compound, space group, system, theory, remark, surface energy γ [J/m²]
Lu2Te3(100), Fddd, 8.4 Å thick, DFT-r2SCAN, -, 0.72
CaCu2O3(100), Pmmn, 6.1 Å thick, SG4, doubtful: it includes the strain energy of another functional's geometry, 0.80